First-principles data

Task: estimate the rev-vdW-DF2 result for the TS for inward diffusion of O at Ta(110) (1.6 O atoms/nm², between its most stable site on the surface and that up to 2.15 Å deep).
Answer: largest shift in a host atom's position 0.54 Å and elastic strain energy stored in the host lattice 1.01 eV

Task: estimate the rev-vdW-DF2 result for atomic Cl on the stepped Ir(211) surface (1.4 Cl atoms/nm², most stable site).
Answer: largest shift in a host atom's position 0.07 Å and elastic strain energy stored in the host lattice 0.08 eV